{"formula": "SbPbAsO₆", "sg": "P312, #149", "case": "(11-20) surface plane, 10.4 Å film", "xc": "GGA-PBEsol", "ionization potential (IP) [eV]": 7.2}
{"formula": "Pt3Ni3Sb2", "sg": "P-4m2", "case": "neutral Sb vacancy (next to 8 Ni and 4 Pt), 32-atom cell, from the pure elements", "xc": "GGA-PBEsol", "formation energy [eV]": 1.4}